compound & symmetry & system & method & remark & result \\
\hline
Si-Si bond cleavage in SiH(OH)$_2$-SiH$_3$ (a cluster model of silicon) by NH$_2$O⁻ in aqueous solution & - & explicit solvation by 3 further H2O, 1 mol dm⁻³ etchant, by an associative mechanism & LC-ωPBE-D3(BJ)/SMD//B3LYP-D4 & this method missed its lab check; the change with temperature is unreliable & decadic logarithm of the Eyring–Polanyi rate per bond in s⁻¹ at 80 °C with etchant at 1 mol dm⁻³ 5.9 \\
Al(CH$_3$)F$_2$ on Al-terminated D0₂₃-ZrAl$_3$(110) & - & - & r2SCAN+rVV10//rev-vdW-DF2 & the same calculation in rev-vdW-DF2 missed its lab check on binding energies & Gibbs free energy change on adsorption (harmonic) at 200 °C and 10 Pa -0.92 eV; Gibbs free energy change on adsorption (harmonic) at 300 °C and 10 Pa -0.65 eV; Gibbs free energy change on adsorption (harmonic) at 400 °C and 10 Pa -0.39 eV \\
Cl_O defect in amorphous Ga$_2$O$_3$ & - & at an O site with original Ga–O bond lengths of 1.79, 1.86 and 1.98 Å & HSE06 (relaxed in HSE06) & a learned potential made the glass; not checked against measurements; one site in one model & Fermi level, counted upwards from the conduction band minimum, at which the ion takes two electrons and parts into a neutral O vacancy and a distant ion (charge +1) -0.46 eV \\
transition state of the gas-phase abstraction Rh(EtCp)(cod) + H → Rh(cyclo[C(CHCH3)CHCHCHCH])(cod) + H2 & - & doublet path; cod: 1,5-cyclooctadiene & ωB97X-D3(BJ) & - & r(C–H) for the bond being broken 1.28 Å; Mayer bond order of the breaking C–H bond 0.56; forming-bond distance r(H–H) 1.02 Å; Mayer bond order (MBO) of the H–H bond being formed 0.41 \\
amorphous In-Ga-Zn-O (In:Ga:Zn = 3:1:1) & - & O atom (bonded to 2 In and 1 Ga; 3.23 Å from the defect) at an O vacancy with one H 3.6 Å away (charge -1; as H on metal; the missing O was bonded to 3 In; the metals nearest to the vacant site are Ga at 1.7 Å, In at 1.7 Å, In at 2.3 Å, In at 3.1 Å and In at 3.1 Å) & r²SCAN & not checked against measurements; a learned potential made the glass; it may ionize in a larger cell; metals trap two of the electrons, and in HSE06 such forms are almost never as stable as charge +1; without the cell's charged background, about 0.2 eV higher per unit of positive charge; with the core hole its sign may differ & O 1s BE shift (initial state only) vs. mean O BE of the defect-free film -0.21 eV; defect-induced initial-state shift in the O 1s binding energy of the same atom -0.09 eV \\
breakup of surface-bound HCOOH into adsorbed HCO and OH fragments on the (110) face of molybdenum already carrying 7.1 CO per square nanometer & - & 1.12 nm² surface supercell & optB88-vdW//rev-vdW-DF2 & the same calculation in rev-vdW-DF2 missed its lab check on clean surfaces' barriers; the layer rearranges into a higher form than its reference, and a lower one may exist & reverse activation energy relative to the separately adsorbed products 1.59 eV \\
clean aluminum (111) surface & - & reaction Co(C5H5)(CO)* → Co(C5H5)* + CO* (further dissociation; following CoCp(CO)2 → Co(C5H5)(CO)* + CO*; the grafted Co is bonded to three Al of the surface), surface cell area 1.10 nm² & transition-state theory on r2SCAN+rVV10 & not checked against measurements & log10(k/s⁻¹) at 100 °C 4.7; log10(k/s⁻¹) at 200 °C 6.4; log10(k/s⁻¹) at 300 °C 7.5; log10(k/s⁻¹) at 400 °C 8.3 \\
zircon-type HfSiO$_4$ & - & Fe in an interstitial position (Fe$_{i}$) & r2SCAN with HSE06 band edges & a lower state may be missing; less sure for a partly filled d or f shell; a charge may not be stable; the host's gap may be too narrow & trap level E$_t$ − E$_v$ (0/-1) 5.67 eV; trap depth E$_c$ − E$_t$ (0/-1) 1.58 eV; trap level E$_t$ − E$_v$ (-1/-2) 5.82 eV; trap depth E$_c$ − E$_t$ (-1/-2) 1.43 eV \\
decomposition of chemisorbed or physisorbed CH$_3$ to surface-bound CH$_2$ and H on Al/Ru-terminated RuAl(110) & - & - & harmonic transition-state theory on RPBE//rev-vdW-DF2 & - & log10 of the forward rate constant in s⁻¹ at 200 °C 10.6; log10 of the forward rate constant in s⁻¹ at 300 °C 11.1; log10 of the forward rate constant in s⁻¹ at 400 °C 11.4; common logarithm of the rate constant of the back reaction in s⁻¹ per site, at 300 °C and unit coverages 8.1 \\
monoclinic HfO$_2$ & #14 & Ti incorporated on the Hf sublattice complexed with Al incorporated on the Hf sublattice (Ti$_{Hf}$–Al$_{Hf}$), charge 0, spin 1/2, about C1 symmetry, nucleus: Al with 6 O at 1.85 to 2.10 Å, part of the defect, 2.1 Å from the atom with the most spin & HSE06 & a lower, rearranged state exists; the isotropic part lacks core polarization & isotropic hyperfine parameter a for ²⁷Al -15.0 MHz; ²⁷Al anisotropic hyperfine constant b (A∥ = a + 2b) 0.86 MHz \\
free-standing (011) slab of polar orthorhombic (Pca21) Hf$_{0.5}$Zr$_{0.5}$O$_2$ with 8 cation layers & - & polar direction c, Hf/Zr/Hf/Zr plane sequence, each surface loses 1 O and gains as many NH per 37 Å² cell & HSE06 on r2SCAN+rVV10 geometries & not checked against measurements; it may have no barrier to the lower form; sensitive to the arrangement of H; only metastable; the k-mesh can miss a band edge & electron affinity from the bulk CBM at the positive polar surface 0.51 eV; bulk-referenced electron affinity (negative polarization face) 1.72 eV \\
β-Si$_3$N$_4$ & - & Re incorporated on the Si sublattice (Re$_{Si}$), charge +1, spin 1, about Cs symmetry, nucleus: Si with 4 N at 1.71 to 1.76 Å, 2.93 Å from the atom with the most spin & HSE06 & the isotropic part lacks core polarization & eigenvalue of A(²⁹Si) closest to zero -19.5 MHz; ²⁹Si principal hyperfine coupling constant (intermediate in magnitude) -20.0 MHz; largest-magnitude principal component of A(²⁹Si) -23.8 MHz \\